First-principles data

CrMgTl2F6 in #139
functional: HSE
largest unsigned sphere-projected magnetic moment among chromium sites: 3.16 Bohr magnetons

MnKRbO4 in #62
functional: HSE
largest unsigned sphere-projected magnetic moment among manganese sites: 0.81 Bohr magnetons

Ti3LiO6 in #8
functional: HSE
largest unsigned sphere-projected magnetic moment among titanium sites: 0.65 Bohr magnetons

Li4PaHf3S8 in R-3m
functional: HSE
largest unsigned sphere-projected magnetic moment among protactinium sites: 0.66 Bohr magnetons

RuNiSrAs2 in #119
functional: HSE
largest unsigned sphere-projected magnetic moment among nickel sites: 0.52 Bohr magnetons
largest unsigned sphere-projected magnetic moment among ruthenium sites: 0.24 Bohr magnetons

AgSeO3 in #11
functional: HSE
largest unsigned sphere-projected magnetic moment among silver sites: 0.23 Bohr magnetons

CuCs2F8 in #12
functional: HSE
largest unsigned sphere-projected magnetic moment among copper sites: 0.53 Bohr magnetons
largest unsigned sphere-projected magnetic moment among fluorine sites: 0.21 Bohr magnetons

MoRb2F6 in #164
functional: HSE
largest unsigned sphere-projected magnetic moment among molybdenum sites: 1.11 Bohr magnetons

CdAg2Cs3F9 in #164
functional: HSE
largest unsigned sphere-projected magnetic moment among silver sites: 0.61 Bohr magnetons
largest unsigned sphere-projected magnetic moment among fluorine sites: 0.11 Bohr magnetons

Dy6SbO12 in R-3
functional: HSE
remark: 4f moments left out
largest unsigned sphere-projected magnetic moment among oxygen sites: 0.17 Bohr magnetons

Be2MgKF8 in #2
functional: HSE
largest unsigned sphere-projected magnetic moment among fluorine sites: 0.44 Bohr magnetons

CoSrF6 in #12
functional: HSE
largest unsigned sphere-projected magnetic moment among cobalt sites: 0.92 Bohr magnetons